Computed values

| Crystal | Case | Method | Remark | Combined contribution of all hafnium atoms to the net spin magnetisation [electrons] | Combined contribution of all oxygen atoms to the net spin magnetisation [electrons] | Combined contribution of all scandium atoms to the net spin magnetisation [electrons] |
|---|---|---|---|---|---|---|
| monoclinic hafnium oxide | Sc at the Hf position (Sc_Hf), charge 0, spin 1/2, about C1 symmetry | PBEsol on HSE06 geometries | a lower, rearranged state exists | -0.04 | 1.05 | -0.01 |